DFT results

Task: estimate the ωB97M-V//r²SCAN+rVV10 result for tBuOH adsorbed on α-cristobalite SiO2(101) with 4.9 single silanols per nm² (non-dissociative adsorption, θ = 0.61 nm⁻²) (remark: the same calculation in r2SCAN+rVV10 missed its lab check).
Answer: adsorption energy (negative if bound) -0.92 eV

Task: estimate the TASK on r²SCAN geometries result for β-Ga2O3 (C2/m) with F on 5.56% of the O sites (3.2×10²¹ cm⁻³) (periodic array of neutral dopants, site beside 3 Ga (1 of them tetrahedral), at the undoped r2SCAN lattice, site symmetry m, no spin-orbit coupling) (remark: the same calculation in HSE06 missed its lab check; another form is close in energy, and other methods may prefer it).
Answer: computed change in the band gap (undoped host with as many electrons in jellium) -0.112 eV, rise of the absorption edge (undoped host with as many electrons in jellium) 1.733 eV, optical effective mass (undoped host with as many electrons in jellium) 0.593 m_e and unscreened plasma energy (undoped host with as many electrons in jellium) 2.72 eV